DFT-r2SCAN gives a complex of an oxygen-site vacancy and the hydrogen interstitial (V_O–Hᵢ) in theta-aluminum oxide [C2/m] (charge +1, at a 3-fold site of O, Cs symmetry, local vibrational mode: the only one, mainly a stretch of Al-H) (remark: the H fills the vacancy) a change in harmonic wavenumber upon deuteration at the defect's H site of -432.3 1/cm and a harmonic H/D frequency ratio with the defect's H replaced by D of 1.390.